Computed values

When Fe₄NiGa₂ [R-3m] ((0001) in-plane biaxial strain of +1.5%) is calculated with PBEsol+SOC, the magnetic moment is 1.21 μB per atom.
We ran DFT-LDA on CoNiAgCu [Pmm2] (uniaxially strained by -1% along [001]) and found that its magnetic moment is 0.47 μB per atom.
We ran GGA-PBEsol on FeIr₇ [Fm-3m] and found that its magnetic moment is 0.00 μB per atom.
When MnIrCoPb [F-43m] (in the MnIrCoGe lattice) is calculated with LDA (VWN), the magnetic moment is 1.24 μB per atom.
When Pt₄NiCu₅ [P4/mmm] ((001) in-plane biaxial strain of -1%) is calculated with r2SCAN meta-GGA, the magnetic moment is 0.07 μB per atom.
When InNiF3 [Pm-3m] is calculated with PBEsol+U, the magnetic moment is 0.00 μB per atom.
We ran GGA-PBEsol on MnAl₂ [P4/mmm] (in the MnGa₂ lattice) and found that its magnetic moment is 0.37 μB per atom.
We ran r²SCAN+D3(BJ) on C₁₀H₈Cl₂CuI₂N₂ [P-1] and found that its magnetic moment is 0.04 μB per atom.
We ran TM on a two-dimensional crystal of americium oxybromide (+2.25% in-plane biaxial strain) and found that its magnetic moment is 2.00 μB per atom.
We ran HISS on HoCsSe₂ [R-3m] and found that its magnetic moment is 1.00 μB per atom.
We ran PBEsol+SOC on Ba₂LaRuO₆ [R-3] and found that its magnetic moment is 0.30 μB per atom.
When Mg₆MnAs₂ [P-62m] (+1.5% strain along the [0001] axis, no transverse cell relaxation) is calculated with PBEsol+SOC, the magnetic moment is 0.40 μB per atom.
We ran DFT-LDA on MnCoFe2 [P4/mmm] and found that its magnetic moment is 1.64 μB per atom.
When Sr₂Rh₄NiBi₃ [P-4m2] is calculated with r2SCAN meta-GGA, the magnetic moment is 0.11 μB per atom.
We ran r²SCAN+rVV10 on Sn₂MnTe₄ [R-3m] (in the Ge₂MnTe₄ lattice) and found that its magnetic moment is 0.56 μB per atom.
When UPd₅Al₂ [I4/mmm] ((110) in-plane biaxial strain of +2.25%, no out-of-plane cell relaxation) is calculated with r2SCAN meta-GGA, the magnetic moment is 0.31 μB per atom.
We ran r2SCAN meta-GGA on Co₂Nb₃Ge₄ [C2/m] and found that its magnetic moment is 0.17 μB per atom.
When NaAgBaCrV₂O₈ [P3m1] is calculated with r2SCAN meta-GGA, the magnetic moment is 0.29 μB per atom.
When NiCo₆Ge [P-6m2] ((0001) in-plane biaxial strain of -1.5%) is calculated with HSE06 hybrid DFT (remark: doubtful: the run may have ended in a false, metastable or unconverged electronic or spin state), the magnetic moment is 1.43 μB per atom.
We ran r2SCAN meta-GGA on MgVBr₆ [R-3] ((0001) in-plane biaxial strain of +3%) and found that its magnetic moment is 0.12 μB per atom.
We ran HSE06 hybrid DFT on TbLiS₂ [R-3m] and found that its magnetic moment is 1.50 μB per atom.
We ran PBEsol+SOC on CeRu2Sb2 [I4/mmm] and found that its magnetic moment is 0.14 μB per atom.
When V₄MnIr₅ [P4/mmm] is calculated with GGA-PBEsol, the magnetic moment is 0.09 μB per atom.
When NpCuPO [P4/nmm] is calculated with BLYP, the magnetic moment is 0.76 μB per atom.
When AgFe₂SbTe₄ [Aem2] ((001) in-plane biaxial strain of -1.2%) is calculated with HSE06 hybrid DFT, the magnetic moment is 0.00 μB per atom.
When perovskite potassium nickel trifluoride ((001) in-plane biaxial strain of +1.5%, no out-of-plane cell relaxation) is calculated with TPSS, the magnetic moment is 0.00 μB per atom.
We ran GGA-PBEsol on Ca₂IrInO₆ [C2/m] (in the Sr₂IrInO₆ lattice) and found that its magnetic moment is 0.19 μB per atom.
We ran HSE06 hybrid DFT on MnNi₂Al₃ [P4/mmm] (remark: not the ground state) and found that its magnetic moment is 0.62 μB per atom.
When D019 Fe₃Ga [P6₃/mmc] (magnetic configuration: parallel) is calculated with DFT-LDA, the magnetic moment is 1.33 μB per atom.
When V₂Pt₂Se₅Te₃ [P3m1] is calculated with HSE06 hybrid DFT, the magnetic moment is 0.19 μB per atom.
We ran GGA-PBEsol on IrCo₄ [C2/m] (uniaxially strained by -0.8% along [100]) and found that its magnetic moment is 1.18 μB per atom.
Experimentally, ZrFe2 (Fd-3m) has a saturation moment per atom of 1.04 μB (cubic Laves, polycrystal, 4.2 K, saturation magnetization). We ran r2SCAN meta-GGA on C15 ZrFe₂ [Fd-3m] and found that its magnetic moment is 1.11 μB per atom.